Task: estimate the rev-vdW-DF2 result for CH₃CH₂CH₂C* → CH₃CH₂CHC* + H* on Ir(211) (remark: this method missed its lab check).
Answer: activation energy from the adsorbed reactant 0.45 eV

Q: What does HSE06-D3(BJ)//r2SCAN+rVV10 give for the reaction Ru(EtCp)2 → Ru(EtCp)* + EtCp* (Ru(EtCp)2 = bis(ethylcyclopentadienyl)ruthenium) on amorphous InGaZnO₄ with 6.9 OH/nm² (A = 1.16 nm² per cell) (remark: r2SCAN+rVV10 missed its lab check on barriers; crowded by its periodic images; one patch of a glass that a learned potential made; the saddle covers only part of the step; the slab has a lower form)?
A: The ΔE‡ (from the adsorbed state) is 2.49 eV and the E_TS relative to the separated reactants is 1.10 eV.

Task: estimate the r2SCAN+rVV10 on rev-vdW-DF2 geometries result for an ordered monolayer of the alcohol C8H18O (R-OH → RO* + ½ H2, R = octyl) on bare Ru(0001) (remark: not checked against measurements; a small difference, which magnifies errors).
Answer: differential reaction energy per molecule from 3.97 to 4.54 molecules/nm² (negative = favorable) -1.9 eV and differential reaction energy per molecule from 4.54 to 5.29 molecules/nm² (negative = favorable) -1.0 eV

Q: What does optB88-vdW//rev-vdW-DF2 give for SiBr₂CH₃(ads) → CH₃(ads) + SiBr₂(ads) on TaSi₂(101̄2) with Si termination (remark: the same calculation in rev-vdW-DF2 missed its lab check)?
A: The activation energy from the adsorbed reactant is 0.94 eV.

Q: What does PBEsol on HSE06 geometries give for interstitial Ta in β-Si3N4 (P63/m) (charge -2, spin 1/2, about C1 symmetry, nucleus: Si with 4 N at 1.73 to 1.76 Å, 3.51 Å from the atom with the most spin) (remark: a lower, rearranged state exists)?
A: The spin-up minus spin-down electron count in the atom's Voronoi cell is 0.007 electrons.

Q: What does r2SCAN-D4//PBE0-D3(BJ) give for the gas-phase reaction TeI2 → TeI + I (remark: spin-orbit coupling is treated only roughly)?
A: The bond-breaking enthalpy at 298 K is 147.0 kJ mol⁻¹.

Q: What does DFT (LDA) give for wurtzite AlN co-doped with Be (8.33% of cation sites) and Zr (8.33% of cation sites) (zero pressure, one Al₄₀Be₄Zr₄N₄₈ SQS)?
A: The static relative permittivity ε_r normal to c at constant strain is 9.32 and the static dielectric constant along c at fixed strain is 13.27.

Q: What does DFT (r2SCAN) give for w-AlN:Gd with Gd at 16.7% of cation sites ((0001)-oriented film at -2% biaxial strain, single Al₄₀Gd₈N₄₈ special quasirandom structure, monodomain) (remark: not checked against measurements)?
A: The piezoelectric constant e33 is 1.14 C m⁻², the piezoelectric constant e31 is -0.73 C m⁻², the piezoelectric constant e15 is -0.55 C m⁻² and the e31,f is -1.14 C m⁻².

Task: estimate the RPBE on r2SCAN geometries result for shear displacement by [001] across the (110) plane in tetragonal CuAl₂ (copper dialuminide) (I4/mcm) (slip between atomic layers separated by 1.35 Å) (remark: not checked against measurements).
Answer: unstable stacking-fault energy, relaxed only along the normal 621 mJ/m²

Q: What does r2SCAN + dilute-defect thermodynamics give for LuSi (Cmcm) (0.2 at.% excess Si) (remark: this method missed its lab check on diffusion in compounds)?
A: The apparent activation energy of b-axis diffusion at 300 °C, Lu vacancy mechanism, formation plus migration is 3.63 eV, the apparent activation energy for b-axis diffusion at 300 °C, Lu interstitial mechanism, formation plus migration is 9.85 eV and the apparent activation energy for b-axis diffusion at 300 °C, Si interstitial mechanism, formation plus migration is 3.46 eV.

Task: estimate the harmonic transition-state theory on rev-vdW-DF2 result for the reaction C2H2* → 2 CH* on Pt(111) (remark: this method missed its lab check on barriers; no saddle, as the path falls straight to the products).
Answer: lg(k_fwd/s⁻¹) at 200 °C 3.4, lg(k_fwd/s⁻¹) at 300 °C 5.0, lg(k_fwd/s⁻¹) at 400 °C 6.2, log10(k_rev/s⁻¹) at 300 °C, per site at unit coverages -0.9 and log10 of the reactive sticking coefficient at 300 °C 0.0

Task: estimate the detailed balance with unit sticking on r2SCAN+rVV10//rev-vdW-DF2 result for CH₃NH₂ adsorbed on the Co/Si-terminated CoSi(100) surface (remark: the same calculation in rev-vdW-DF2 missed its lab check on binding energies; the slab's lower magnetic state isn't used).
Answer: log₁₀ of the desorption rate coefficient in s⁻¹ at 200 °C 0.7, log₁₀ of the desorption rate coefficient in s⁻¹ at 300 °C 3.5 and log₁₀ of the desorption rate coefficient in s⁻¹ at 400 °C 5.4